Simulation summary

We ran r²SCAN+rVV10 on the reaction Ti* + SiCl4(g) → [1 Si in Ti's place]* + TiCl4(g) at a top Ti atom (originally bonded to 5 O) on clean anatase TiO2 (101) slab (1.55 nm² cell) (remark: not checked against measurements) and found that its ΔE of the conversion reaction is 0.00 eV.
We ran ωB97M-V//r²SCAN+rVV10 on the reaction Si* + 2 B(CH3)3(g) → [2 B in Si's place, with 2 CH3 adsorbed]* + Si(CH3)4(g) at a top Si atom (originally bonded to 4 O) on amorphous SiO2 at a free-OH density of 1.4 nm⁻² (1.45 nm² cell) (remark: not checked against measurements; a state may be metastable; one patch of a glass that a learned potential made; the site is in a strained three-membered ring; the surface is metastable, as it has a lower form) and found that its ΔE of the conversion reaction is -2.45 eV.
When the reaction Hf* + SiF4(g) → [1 Si in Hf's place]* + HfF4(g) at a top Hf atom (originally bonded to 6 O) on pristine monoclinic HfO2(-111) (1.31 nm² cell) is calculated with RPBE//r²SCAN+rVV10 (remark: not checked against measurements), the ΔE of the conversion reaction is 1.51 eV.
We ran r²SCAN+rVV10 on the reaction Cu* + BCl3(g) → [1 B in Cu's place, with 1 Cl adsorbed]* + CuCl2(g) at a top Cu atom (originally bonded to 3 O) on clean CuO(111) slab (1.39 nm² cell) (remark: not checked against measurements; r2SCAN+rVV10 distorts this crystal's cell) and found that its ΔE of the conversion reaction is -1.41 eV.
We ran HSE06-D3(BJ)//r²SCAN+rVV10 on the reaction Zn* + WF6(g) → [1 W in Zn's place, with 4 F adsorbed]* + ZnF2(g) at a top Zn atom (originally bonded to 3 O) on clean (10-10) facet of wurtzite-structure ZnO (1.34 nm² cell) (remark: not checked against measurements) and found that its ΔE of the conversion reaction is -0.78 eV.
When the reaction In* + WF6(g) → [1 W in In's place, with 3 F adsorbed]* + InF3(g) at a top In atom (originally bonded to 5 O) on pristine bixbyite In2O3(111) surface (1.78 nm² cell) is calculated with r²SCAN+rVV10 (remark: not checked against measurements), the ΔE of the conversion reaction is -0.32 eV.
When the reaction Ni* + SiF4(g) → [1 Si in Ni's place, with 2 F adsorbed]* + NiF2(g) at a top Ni atom (originally bonded to 5 O) on bare NiO(100) (1.38 nm² cell) is calculated with rev-vdW-DF2//r²SCAN+rVV10 (remark: not checked against measurements), the ΔE of the conversion reaction is 2.67 eV.
We ran r²SCAN+rVV10 on the reaction Mg* + Al(CH3)3(g) → [1 Al in Mg's place, with 1 CH3 adsorbed]* + Mg(CH3)2(g) at a top Mg atom (originally bonded to 5 O) on clean MgO(100) slab (1.41 nm² cell) (remark: not checked against measurements) and found that its ΔE of the conversion reaction is 1.16 eV.
When the reaction Sn* + ZrCl4(g) → [1 Zr in Sn's place]* + SnCl4(g) at a top Sn atom (originally bonded to 5 O) on bare (110) surface of rutile SnO2 (1.29 nm² cell) is calculated with RPBE//r²SCAN+rVV10 (remark: not checked against measurements; sensitive to the slab's thickness), the ΔE of the conversion reaction is -0.82 eV.
We ran RPBE//r²SCAN+rVV10 on the reaction Zr* + 2 BBr3(g) → [2 B in Zr's place, with 2 Br adsorbed]* + ZrBr4(g) at a top Zr atom (originally bonded to 6 O) on bare monoclinic ZrO2(-111) (1.33 nm² cell) (remark: not checked against measurements) and found that its ΔE of the conversion reaction is -4.00 eV.
We ran ωB97M-V//r²SCAN+rVV10 on the reaction Al* + SiF4(g) → [1 Si in Al's place, with 1 F adsorbed]* + AlF3(g) at a top Al atom (originally bonded to 3 O) on bare α-Al2O3(0001) (1.37 nm² cell) (remark: not checked against measurements) and found that its ΔE of the conversion reaction is -0.84 eV.
When the reaction Ga* + TiCl4(g) → [1 Ti in Ga's place, with 1 Cl adsorbed]* + GaCl3(g) at a top Ga atom (originally bonded to 3 O) on β-Ga2O3 (010), clean surface (1.37 nm² cell) is calculated with r²SCAN+rVV10 (remark: not checked against measurements; the surface is metastable, as it has a lower form), the ΔE of the conversion reaction is -2.03 eV.